Relaxed structures from a DFT study of Cd on Hf's site in HfZrO4 (P-1)

They can include metastable forms and reference structures, such as a clean host or a free molecule. Learned potentials proposed many of the starting structures, and made any amorphous part.

A periodic cell (CdHf11O48Zr12, charge -2), relaxed in r2SCAN with forces of up to 0.13 eV/Å left:
72
Lattice="-6.0065 5.1987 -5.2178 -6.0416 -5.2094 -5.2139 -3.3502 0.0228 10.493" pbc="T T T"
O -8.512 -0.884 -6.966
Zr -10.251 0.23 -6.732
Hf -7.345 -2.404 -6.284
Hf -7.331 2.834 -6.286
O -9.06 1.765 -6.009
O -10.934 -1.274 -5.307
O -6.402 -3.994 -5.19
O -6.264 1.317 -5.083
O -11.368 1.294 -5.043
O -8.121 -1.764 -4.368
O -8.072 3.475 -4.389
Hf -9.837 -2.82 -4.118
Hf -9.797 2.399 -4.101
Zr -12.052 -0.218 -3.669
Zr -6.917 -0.236 -3.676
O -8.636 0.879 -3.405
O -10.466 -1.362 -2.7
O -5.31 3.829 -2.706
O -5.409 -1.274 -2.588
O -10.931 1.352 -2.469
O -5.833 1.373 -2.478
O -5.946 -3.933 -2.351
O -12.766 -0.88 -1.754
O -7.694 -0.897 -1.754
O -2.493 -0.849 -1.769
O -7.631 4.316 -1.771
Zr -9.377 0.223 -1.48
Zr -4.25 0.212 -1.504
Zr -14.499 0.264 -1.459
Hf -6.467 -2.392 -1.054
Hf -6.455 2.826 -1.071
O -8.218 -3.438 -0.781
O -8.172 1.742 -0.78
O -3.082 1.782 -0.815
O -10.04 -1.281 -0.086
O -4.887 -1.273 -0.055
O -5.38 1.274 0.135
O -10.485 1.281 0.156
O -7.186 3.445 0.844
O -12.326 -1.786 0.867
O -7.22 -1.746 0.854
Hf -8.957 -2.804 1.121
Hf -8.936 2.407 1.118
Zr -0.846 -0.173 1.522
Zr -11.185 -0.213 1.587
Zr -6.033 -0.214 1.555
O -7.805 -4.366 1.765
O -7.767 0.882 1.81
O -2.642 0.864 1.791
O -12.901 0.739 1.876
O -4.446 -1.352 2.531
O -9.56 -1.338 2.53
O -9.545 3.86 2.553
O -10.068 -3.801 2.745
O -4.94 1.364 2.747
O -10.068 1.385 2.782
O -6.747 -0.834 3.473
Zr -3.332 0.231 3.724
Zr -8.5 0.248 3.751
Hf -5.58 -2.37 4.17
Hf -5.567 2.822 4.166
O -7.251 -3.467 4.281
O -7.294 1.761 4.453
O -3.902 -1.257 5.121
O -9.243 -1.152 5.118
O -9.081 3.942 5.174
O -4.485 1.287 5.355
O -6.15 -1.702 6.036
Cd -8.03 -2.73 6.385
Hf -8.037 2.406 6.372
Zr -5.114 -0.2 6.779
O -6.886 0.867 7.058

A periodic cell (CdHf11O48Zr12, charge +2), relaxed in r2SCAN with forces of up to 0.75 eV/Å left:
72
Lattice="-6.0065 5.1987 -5.2178 -6.0416 -5.2094 -5.2139 -3.3502 0.0228 10.493" pbc="T T T"
O -8.606 -0.789 -7.172
Zr -10.345 0.15 -6.574
Hf -7.396 -2.365 -6.309
Hf -7.396 2.792 -6.291
O -9.107 1.724 -6.053
O -10.967 -1.273 -5.257
O -6.326 -3.931 -5.231
O -6.265 1.323 -5.092
O -11.39 1.291 -4.994
O -8.208 -1.638 -4.483
O -8.124 3.521 -4.428
Hf -9.838 -2.806 -4.096
Hf -9.812 2.423 -4.094
Cd -4.764 -2.652 -3.978
Zr -6.947 -0.203 -3.697
Zr -12.067 -0.182 -3.601
O -8.628 0.937 -3.371
O -10.519 -1.337 -2.668
O -5.266 3.904 -2.714
O -5.453 -1.185 -2.554
O -5.83 1.425 -2.48
O -5.757 -3.909 -2.381
O -10.926 1.372 -2.418
O -12.885 -0.985 -1.763
O -7.765 -0.996 -1.828
O -2.539 -0.874 -1.813
O -7.616 4.297 -1.823
Zr -9.338 0.223 -1.481
Zr -4.264 0.24 -1.478
Hf -6.467 2.818 -1.058
Hf -6.463 -2.358 -1.021
O -3.079 1.796 -0.805
O -8.105 -3.552 -0.666
O -8.117 1.708 -0.722
O -12.911 1.153 -0.572
O -10.021 -1.293 -0.063
O -4.898 -1.268 -0.037
O -10.398 1.285 0.176
O -5.37 1.295 0.165
O -12.977 0.669 0.739
O -12.36 -1.679 0.829
O -7.262 -1.659 0.809
O -7.248 3.566 0.839
Hf -8.923 -2.833 1.142
Hf -8.885 2.401 1.157
Zr -10.996 -0.232 1.522
Zr -0.855 -0.173 1.501
Zr -6.02 -0.215 1.574
O -2.55 0.974 1.845
O -7.72 0.922 1.904
O -7.695 -4.162 2.069
O -9.564 -1.357 2.537
O -4.419 -1.328 2.552
O -9.584 3.867 2.555
O -10.13 -3.831 2.727
O -4.903 1.348 2.767
O -10.083 1.35 2.775
O -6.797 -1.007 3.483
Zr -8.678 -5.036 3.744
Zr -3.291 0.25 3.73
Zr -8.479 0.235 3.796
Hf -5.424 -2.338 4.195
Hf -5.542 2.793 4.167
O -7.244 1.713 4.506
O -3.936 -1.258 5.133
O -9.265 -1.167 5.12
O -9.153 3.915 5.178
O -4.456 1.293 5.358
O -6.216 -1.783 6.026
Hf -8.078 2.427 6.379
Zr -5.178 -0.199 6.762
O -6.881 0.923 7.063

A periodic cell (CdHf11O48Zr12, charge -1, atomic moments summing to 0.9 μB), relaxed in r2SCAN with forces of up to 0.11 eV/Å left:
72
Lattice="-6.0065 5.1987 -5.2178 -6.0416 -5.2094 -5.2139 -3.3502 0.0228 10.493" pbc="T T T"
O -8.521 -0.892 -6.979
Zr -10.253 0.225 -6.736
Hf -7.352 -2.393 -6.282
Hf -7.34 2.821 -6.282
O -9.062 1.754 -6.012
O -10.936 -1.278 -5.307
O -6.354 -3.979 -5.181
O -6.266 1.316 -5.085
O -11.369 1.288 -5.045
O -8.126 -1.755 -4.378
O -8.084 3.482 -4.396
Hf -9.836 -2.817 -4.119
Hf -9.797 2.395 -4.11
Zr -12.042 -0.221 -3.669
Zr -6.925 -0.23 -3.692
O -8.639 0.879 -3.399
O -10.468 -1.355 -2.699
O -5.321 3.825 -2.706
O -5.401 -1.299 -2.617
O -10.933 1.354 -2.463
O -5.828 1.359 -2.474
O -5.935 -3.931 -2.364
O -7.675 -0.9 -1.756
O -2.501 -0.864 -1.789
O -7.641 4.312 -1.772
O -12.768 -0.865 -1.74
Zr -14.527 0.222 -1.455
Zr -9.369 0.218 -1.476
Zr -4.25 0.213 -1.493
Hf -6.463 -2.404 -1.052
Hf -6.457 2.823 -1.066
O -8.207 -3.453 -0.762
O -8.175 1.741 -0.774
O -3.067 1.761 -0.81
O -10.035 -1.281 -0.082
O -4.89 -1.274 -0.063
O -10.491 1.281 0.149
O -5.378 1.278 0.136
O -7.202 3.468 0.847
O -12.329 -1.788 0.872
O -7.217 -1.744 0.857
Hf -8.955 -2.789 1.122
Hf -8.933 2.398 1.121
Zr -0.856 -0.18 1.529
Zr -11.189 -0.213 1.582
Zr -6.034 -0.21 1.55
O -7.785 -4.331 1.82
O -7.765 0.882 1.813
O -2.633 0.876 1.804
O -12.9 0.745 1.865
O -9.563 -1.344 2.535
O -4.437 -1.347 2.527
O -9.549 3.87 2.55
O -10.081 -3.818 2.75
O -10.066 1.385 2.778
O -4.937 1.367 2.751
O -6.737 -0.834 3.474
Zr -3.331 0.241 3.724
Zr -8.496 0.249 3.752
Hf -5.542 -2.359 4.139
Hf -5.57 2.825 4.173
O -7.274 -3.437 4.271
O -7.295 1.761 4.454
O -3.94 -1.258 5.133
O -9.239 -1.152 5.118
O -9.094 3.939 5.176
O -4.481 1.288 5.362
O -6.146 -1.728 6.022
Cd -8.013 -2.716 6.357
Hf -8.04 2.404 6.37
Zr -5.117 -0.168 6.797
O -6.891 0.853 7.055

A periodic cell (CdHf11O48Zr12, charge +1, atomic moments summing to 0.9 μB), relaxed in r2SCAN with forces of up to 0.44 eV/Å left:
72
Lattice="-6.0065 5.1987 -5.2178 -6.0416 -5.2094 -5.2139 -3.3502 0.0228 10.493" pbc="T T T"
O -8.604 -0.773 -7.167
Zr -10.363 0.135 -6.593
Hf -7.452 -2.373 -6.328
Hf -7.407 2.792 -6.334
O -9.095 1.667 -5.992
O -10.99 -1.301 -5.284
O -6.514 -4.01 -5.246
O -6.256 1.324 -5.1
O -11.411 1.261 -5.033
O -8.193 -1.705 -4.464
O -8.108 3.444 -4.435
Cd -4.947 -2.776 -4.198
Hf -9.855 -2.842 -4.12
Hf -9.818 2.377 -4.116
Zr -6.934 -0.211 -3.712
Zr -12.096 -0.25 -3.64
O -8.645 0.885 -3.386
O -10.492 -1.383 -2.704
O -5.291 3.871 -2.724
O -5.414 -1.27 -2.64
O -10.957 1.318 -2.467
O -5.832 1.384 -2.505
O -5.758 -3.952 -2.427
O -7.703 -0.951 -1.806
O -12.815 -0.933 -1.785
O -7.664 4.274 -1.821
O -2.477 -0.777 -1.742
Zr -9.348 0.186 -1.508
Zr -4.274 0.193 -1.52
Zr -14.525 0.218 -1.429
Hf -6.447 -2.393 -1.079
Hf -6.493 2.79 -1.091
O -3.163 1.841 -0.886
O -8.151 -3.525 -0.776
O -8.18 1.714 -0.768
O -10.008 -1.309 -0.092
O -4.887 -1.297 -0.084
O -10.463 1.237 0.14
O -5.395 1.251 0.14
O -7.208 -1.729 0.818
O -12.375 -1.628 0.829
O -7.26 3.488 0.798
Hf -8.893 -2.829 1.083
Hf -8.913 2.384 1.131
Zr -11.008 -0.274 1.522
Zr -0.91 -0.233 1.48
Zr -6.015 -0.23 1.561
O -2.642 0.873 1.797
O -7.776 -4.308 1.882
O -7.725 0.874 1.85
O -12.068 2.167 2.098
O -9.577 -1.363 2.487
O -4.456 -1.387 2.523
O -9.573 3.845 2.54
O -10.094 -3.815 2.72
O -10 1.318 2.773
O -4.942 1.328 2.765
O -6.76 -0.948 3.579
Zr -3.358 0.201 3.722
Zr -8.447 0.252 3.786
Hf -5.568 -2.503 4.12
Hf -5.567 2.822 4.153
O -7.26 1.752 4.482
O -7.203 -3.625 4.557
O -9.307 -1.156 5.068
O -4.124 -1.281 5.157
O -9.117 3.921 5.165
O -4.451 1.306 5.354
O -6.071 -2.047 6.366
Hf -8.047 2.423 6.352
Zr -5.06 -0.074 6.849
O -6.898 0.797 6.975

A periodic cell (CdHf11O48Zr12), relaxed in r2SCAN with forces of up to 0.32 eV/Å left:
72
Lattice="-6.0065 5.1987 -5.2178 -6.0416 -5.2094 -5.2139 -3.3502 0.0228 10.493" pbc="T T T"
O -8.534 -0.916 -7.015
Zr -10.265 0.2 -6.752
Hf -7.337 -2.41 -6.316
Hf -7.378 2.769 -6.293
O -9.067 1.714 -6.012
O -10.918 -1.301 -5.317
O -6.276 -4.019 -5.226
O -6.27 1.277 -5.095
O -11.348 1.261 -5.024
O -8.118 -1.755 -4.441
O -8.103 3.5 -4.435
Hf -9.803 -2.84 -4.142
Cd -4.713 -2.744 -4.073
Hf -9.776 2.38 -4.108
Zr -11.945 -0.254 -3.656
Zr -6.907 -0.273 -3.692
O -8.592 0.884 -3.38
O -10.473 -1.358 -2.716
O -5.317 3.818 -2.715
O -5.421 -1.285 -2.574
O -10.872 1.348 -2.462
O -5.823 1.355 -2.47
O -5.946 -3.952 -2.342
O -2.506 -0.921 -1.853
O -7.753 -1.027 -1.812
O -7.657 4.252 -1.826
O -12.787 -0.847 -1.737
Zr -9.33 0.212 -1.478
Zr -4.252 0.181 -1.505
Zr -14.643 0.083 -1.449
Hf -6.444 2.823 -1.076
Hf -6.462 -2.409 -1.022
O -3.021 1.697 -0.808
O -8.128 1.699 -0.739
O -8.102 -3.629 -0.544
O -10.046 -1.299 -0.091
O -4.897 -1.3 -0.052
O -10.5 1.286 0.123
O -5.355 1.279 0.132
O -7.284 -1.645 0.807
O -7.24 3.586 0.831
O -12.333 -1.809 0.866
Hf -9.026 -2.72 1.105
Hf -8.925 2.385 1.102
Zr -6.033 -0.195 1.538
Zr -0.849 -0.197 1.535
Zr -11.216 -0.205 1.561
O -12.934 0.728 1.81
O -7.736 0.939 1.839
O -2.571 0.925 1.855
O -7.506 -3.962 2.158
O -9.584 -1.322 2.528
O -4.421 -1.343 2.514
O -9.539 3.878 2.514
O -10.047 -3.863 2.678
O -4.901 1.371 2.743
O -10.072 1.382 2.755
O -7.395 -3.398 3.547
O -6.712 -0.811 3.453
Zr -8.494 0.235 3.748
Zr -3.305 0.244 3.73
Hf -5.473 -2.314 4.084
Hf -5.599 2.802 4.166
O -7.309 1.757 4.452
O -3.923 -1.263 5.092
O -9.212 -1.196 5.099
O -9.118 3.877 5.174
O -4.495 1.289 5.336
O -6.211 -1.769 5.895
Hf -8.046 2.373 6.374
Zr -5.188 -0.24 6.713
O -6.906 0.821 7.034

A periodic cell (CdHf11O48Zr12), relaxed in r2SCAN with forces of up to 0.32 eV/Å left:
72
Lattice="-6.0065 5.1987 -5.2178 -6.0416 -5.2094 -5.2139 -3.3502 0.0228 10.493" pbc="T T T"
O -8.609 -0.745 -7.157
Zr -10.353 0.163 -6.565
Hf -7.399 -2.37 -6.323
Hf -7.375 2.803 -6.281
O -9.12 1.752 -6.053
O -10.963 -1.275 -5.255
O -6.394 -3.947 -5.194
O -6.275 1.303 -5.09
O -11.398 1.286 -4.989
O -8.189 -1.665 -4.464
O -8.101 3.489 -4.393
Hf -9.837 -2.811 -4.097
Hf -9.809 2.412 -4.087
Cd -4.723 -2.649 -4.028
Zr -6.938 -0.22 -3.69
Zr -12.082 -0.213 -3.588
O -8.632 0.905 -3.394
O -10.489 -1.353 -2.678
O -5.253 3.894 -2.709
O -5.44 -1.218 -2.554
O -5.837 1.413 -2.474
O -5.764 -3.916 -2.374
O -10.911 1.39 -2.429
O -7.738 -0.959 -1.8
O -7.596 4.324 -1.798
O -12.815 -0.958 -1.74
O -2.505 -0.843 -1.749
Zr -9.355 0.225 -1.488
Zr -4.257 0.226 -1.481
Zr -14.542 0.181 -1.371
Hf -6.475 2.819 -1.052
Hf -6.459 -2.363 -1.024
O -3.11 1.829 -0.83
O -8.136 -3.504 -0.702
O -8.144 1.725 -0.747
O -10.039 -1.28 -0.079
O -4.898 -1.271 -0.028
O -10.425 1.286 0.164
O -5.374 1.284 0.168
O -13.062 0.623 0.493
O -7.247 -1.688 0.831
O -7.219 3.506 0.845
O -12.301 -1.829 0.907
Hf -8.934 -2.829 1.155
Hf -8.905 2.409 1.161
Zr -11.112 -0.247 1.464
Zr -0.847 -0.178 1.508
Zr -6.031 -0.218 1.583
O -2.577 0.942 1.83
O -7.741 0.906 1.876
O -7.739 -4.246 1.975
O -9.604 -1.334 2.505
O -4.412 -1.318 2.554
O -9.543 3.869 2.594
O -10.081 -3.816 2.774
O -4.916 1.347 2.778
O -10.104 1.364 2.762
O -6.787 -0.964 3.484
Zr -3.289 0.254 3.739
Zr -8.507 0.24 3.77
Hf -5.436 -2.307 4.215
Hf -5.574 2.785 4.187
O -7.039 -3.671 4.511
O -7.278 1.702 4.496
O -9.263 -1.176 5.101
O -3.885 -1.248 5.142
O -9.136 3.894 5.199
O -4.445 1.282 5.378
O -6.122 -1.768 6.089
Hf -8.038 2.393 6.389
Zr -5.132 -0.192 6.814
O -6.903 0.839 7.073

A periodic cell (CdHf23O96Zr24, charge -2), relaxed in r2SCAN:
144
Lattice="4.2063 -10.4216 -5.2528 -4.2767 -10.3946 5.2606 -6.9153 -0.0147 -10.4522" pbc="T T T"
Zr -3.562 -10.608 -14.184
O -2.606 -9.157 -12.852
O -4.35 -11.324 -12.259
O -4.376 -6.129 -12.252
Zr -0.913 -10.196 -12.012
Hf -3.156 -12.808 -11.556
Hf -3.139 -7.615 -11.55
O -4.876 -13.881 -11.256
O -4.88 -8.68 -11.252
O -6.722 -11.684 -10.559
O -1.58 -11.704 -10.583
O -6.713 -6.494 -10.556
O -6.65 -1.305 -10.558
O -2.031 -9.136 -10.319
O -3.902 -12.158 -9.648
O -3.892 -6.96 -9.643
Hf -5.627 -13.233 -9.353
Hf -5.615 -8.036 -9.36
Hf -0.47 -8.033 -9.379
Hf -5.59 -2.829 -9.363
Cd -5.633 -18.376 -9.339
Zr -2.712 -15.846 -8.952
Zr -7.865 -15.852 -8.91
Zr -7.85 -10.638 -8.919
Zr -2.701 -10.641 -8.947
Zr -7.832 -5.436 -8.917
Zr -2.685 -5.448 -8.941
O -4.465 -14.75 -8.654
O 0.693 -9.556 -8.684
O -4.425 -9.541 -8.66
O -4.422 -4.355 -8.664
O -1.117 -11.766 -7.968
O -6.246 -6.569 -7.951
O -1.097 -6.577 -7.958
O -6.246 -11.763 -7.949
O -6.228 -1.389 -7.939
O -6.362 -16.882 -7.823
O -6.772 -14.236 -7.706
O -1.608 -14.242 -7.721
O -6.723 -9.067 -7.731
O -1.604 -9.062 -7.721
O -6.73 -3.863 -7.712
O -3.44 -16.477 -7.01
O -8.568 -11.305 -7.011
O -3.42 -11.285 -7.018
O 1.708 -11.284 -7.037
O -8.55 -6.059 -7.003
O -3.394 -6.085 -7.02
Zr -0.023 -10.19 -6.753
Zr -5.195 -15.413 -6.739
Zr -5.162 -10.192 -6.738
Zr -5.136 -4.989 -6.738
Hf -2.286 -18.001 -6.326
Hf -7.4 -12.797 -6.295
Hf -2.264 -12.802 -6.311
Hf -7.388 -7.593 -6.3
Hf -2.238 -7.601 -6.311
O -9.059 -8.691 -6.187
O 1.131 -8.648 -6.064
O -4.001 -19.067 -6.027
O -9.12 -13.883 -6.006
O -3.981 -13.866 -6.029
O -3.95 -8.679 -6.031
O -3.935 -3.476 -6.024
O -0.714 -16.893 -5.352
O -5.705 -6.475 -5.353
O -5.832 -16.9 -5.289
O -5.82 -11.7 -5.335
O -0.691 -11.689 -5.345
O -0.677 -6.485 -5.343
O -6.299 -14.35 -5.097
O -1.164 -14.334 -5.108
O -6.272 -9.141 -5.109
O -1.162 -9.139 -5.109
O -6.264 -3.92 -5.1
O -1.127 -3.934 -5.112
O -3.022 -17.357 -4.413
O -8.119 -12.201 -4.379
O -3.01 -12.152 -4.408
O 2.128 -12.139 -4.436
O -2.982 -6.96 -4.403
O 2.113 -6.957 -4.426
O -7.954 -6.914 -4.44
O -2.964 -1.758 -4.401
Hf -4.737 -13.224 -4.133
Hf 0.413 -13.213 -4.147
Hf -4.726 -8.015 -4.139
Hf 0.414 -8.027 -4.143
Hf -4.696 -2.809 -4.131
Zr -1.835 -15.838 -3.702
Zr -6.973 -10.629 -3.672
Zr -1.82 -10.632 -3.701
Zr -1.802 -5.428 -3.705
O 1.561 -14.736 -3.454
O -3.568 -14.735 -3.425
O -8.68 -9.686 -3.373
O -3.553 -9.538 -3.428
O 1.566 -9.55 -3.448
O -3.534 -4.335 -3.426
O -0.253 -16.966 -2.748
O -5.348 -11.773 -2.703
O -0.241 -11.768 -2.727
O -5.334 -6.552 -2.709
O -0.234 -6.566 -2.729
O -0.767 -19.446 -2.537
O -5.869 -14.259 -2.475
O -0.743 -14.252 -2.491
O -0.733 -9.053 -2.491
O -5.853 -9.042 -2.485
O -0.717 -3.844 -2.493
O -2.565 -16.486 -1.793
O -2.538 -11.272 -1.776
O -2.519 -6.064 -1.775
O -7.641 -11.292 -1.721
Zr -4.278 -15.392 -1.5
Zr 0.834 -15.377 -1.511
Zr -4.277 -10.182 -1.507
Zr 0.867 -10.185 -1.523
Zr -4.251 -4.967 -1.497
Zr 0.869 -4.983 -1.517
Hf -1.376 -18.007 -1.067
Hf -6.49 -12.797 -1.053
Hf -1.369 -12.794 -1.07
Hf -1.357 -7.592 -1.077
Hf -1.325 -2.37 -1.071
O -3.095 -13.864 -0.792
O -3.091 -8.646 -0.814
O -3.054 -3.445 -0.797
O 0.067 -16.778 -0.159
O -4.927 -11.679 -0.083
O -0.435 -19.601 0.024
O -0.289 -14.285 0.139
O -5.405 -9.123 0.12
O -0.282 -9.122 0.121
O -0.253 -3.923 0.124
O -2.122 -12.151 0.822
O -2.111 -6.946 0.826
Hf -3.841 -13.215 1.12
Hf -3.835 -8.016 1.101
Zr -6.053 -10.617 1.55
O -2.686 -14.728 1.822
O -2.693 -9.569 1.752
O -4.483 -11.757 2.529
Zr -3.38 -10.141 3.741

A periodic cell (CdHf23O96Zr24), relaxed in r2SCAN with forces of up to 0.11 eV/Å left:
144
Lattice="4.2063 -10.4216 -5.2528 -4.2767 -10.3946 5.2606 -6.9153 -0.0147 -10.4522" pbc="T T T"
Zr -3.576 -10.633 -14.154
O -2.605 -9.162 -12.858
O -4.346 -11.339 -12.258
O -4.384 -6.141 -12.26
Zr -0.922 -10.21 -12.023
Hf -3.147 -12.822 -11.551
Hf -3.133 -7.617 -11.548
O -4.869 -13.893 -11.245
O -4.869 -8.691 -11.249
O -6.818 -16.812 -10.615
O -1.574 -11.714 -10.586
O -6.724 -6.521 -10.553
O -6.703 -11.702 -10.538
O -6.69 -1.364 -10.534
O -2.026 -9.143 -10.321
O -3.876 -6.958 -9.65
O -3.889 -12.172 -9.643
Hf -5.603 -13.257 -9.354
Hf -5.573 -8.046 -9.368
Hf -0.477 -8.034 -9.379
Cd -5.644 -18.357 -9.296
Hf -5.584 -2.856 -9.347
Zr -2.745 -15.883 -8.98
Zr -7.86 -15.851 -8.907
Zr -7.732 -10.671 -8.884
Zr -2.681 -10.652 -8.947
Zr -2.665 -5.451 -8.936
Zr -7.844 -5.424 -8.925
O -4.47 -14.788 -8.669
O -4.402 -9.554 -8.655
O 0.698 -9.55 -8.68
O -4.408 -4.366 -8.661
O -1.099 -11.785 -7.962
O -6.221 -6.567 -7.962
O -6.245 -11.766 -7.941
O -1.082 -6.58 -7.95
O -6.231 -1.396 -7.94
O -6.369 -16.878 -7.814
O -1.627 -14.275 -7.733
O -6.759 -14.232 -7.698
O -6.66 -9.069 -7.714
O -1.591 -9.072 -7.714
O -6.712 -3.867 -7.713
O -3.471 -16.526 -7.065
O -8.572 -11.27 -6.968
O -3.408 -11.308 -7.027
O 1.728 -11.297 -7.045
O -3.388 -6.104 -7.028
O -8.516 -6.044 -7.013
O -9.193 -8.623 -6.915
Zr -5.196 -15.413 -6.73
Zr -5.116 -10.203 -6.717
Zr -0.016 -10.2 -6.74
Zr -5.103 -4.974 -6.743
Hf -7.263 -7.534 -6.376
Hf -2.311 -18.022 -6.34
Hf -7.405 -12.814 -6.267
Hf -2.257 -12.817 -6.312
Hf -2.222 -7.606 -6.308
O -4.007 -19.085 -6.037
O -9.124 -13.888 -5.997
O -3.97 -13.888 -6.021
O -3.925 -8.708 -6.002
O 1.181 -8.687 -6.048
O -3.929 -3.475 -6.022
O -0.712 -16.921 -5.357
O -5.709 -6.489 -5.38
O -5.822 -16.9 -5.285
O -5.821 -11.699 -5.33
O -0.686 -11.701 -5.337
O -0.665 -6.492 -5.336
O -1.174 -14.352 -5.109
O -6.298 -14.345 -5.09
O -6.284 -9.129 -5.122
O -1.135 -9.141 -5.1
O -6.262 -3.943 -5.101
O -1.119 -3.937 -5.108
O -8.001 -6.971 -4.565
O -3.031 -17.348 -4.434
O -8.12 -12.218 -4.367
O 2.104 -12.151 -4.432
O -3.021 -12.13 -4.425
O 2.136 -6.963 -4.443
O -2.993 -6.946 -4.429
O -2.973 -1.764 -4.405
Hf -4.733 -13.216 -4.128
Hf 0.391 -13.225 -4.13
Hf -4.712 -8.027 -4.131
Hf 0.431 -8.03 -4.136
Hf -4.702 -2.827 -4.124
Zr -1.862 -15.825 -3.696
Zr -6.97 -10.632 -3.678
Zr -1.81 -10.635 -3.692
Zr -1.803 -5.449 -3.703
O -3.561 -14.716 -3.396
O 1.562 -14.723 -3.432
O -8.699 -9.694 -3.438
O -3.507 -9.482 -3.359
O 1.585 -9.546 -3.431
O -3.523 -4.334 -3.411
O -0.276 -16.949 -2.74
O -5.343 -11.773 -2.698
O -0.238 -11.765 -2.712
O -5.36 -6.566 -2.731
O -0.232 -6.569 -2.724
O -5.865 -14.263 -2.465
O -0.748 -14.243 -2.478
O -5.844 -9.057 -2.488
O -0.722 -9.064 -2.467
O -0.718 -3.844 -2.494
O -2.571 -16.501 -1.789
O -2.561 -11.319 -1.806
O -2.569 -6.159 -1.809
O -7.645 -11.286 -1.735
Zr -4.278 -15.388 -1.482
Zr 0.842 -15.374 -1.506
Zr -4.271 -10.199 -1.495
Zr 0.876 -10.193 -1.513
Zr -4.269 -4.992 -1.521
Zr 0.871 -4.995 -1.516
Hf -1.364 -18.004 -1.073
Hf -6.49 -12.795 -1.058
Hf -1.363 -12.781 -1.061
Hf -1.38 -2.428 -1.054
Hf -1.354 -7.607 -1.049
O -3.068 -3.492 -0.783
O -3.066 -13.871 -0.747
O -2.989 -8.823 -0.592
O -4.934 -11.679 -0.077
O -0.303 -19.617 0.011
O -0.288 -14.285 0.149
O -5.413 -9.113 0.113
O -0.255 -3.942 0.124
O -0.254 -9.145 0.157
O -2.17 -12.008 0.835
O -2.166 -6.868 0.788
Hf -3.836 -13.225 1.114
Hf -3.898 -7.927 1.086
Zr -6.089 -10.617 1.527
O -2.665 -14.701 1.839
O -2.388 -9.169 2.158
O -4.458 -11.739 2.531
O -4.919 -9.063 2.676
Zr -3.514 -10.326 3.775
